First-principles data

PBEsol predicts that Mo2WRh5 (space group Amm2) has a speed of sound (longitudinal, polycrystalline) of 6.292 km s⁻¹, an isotropic aggregate VS of 3.495 km s⁻¹ and a ΘD (elastic) of 480.1 K.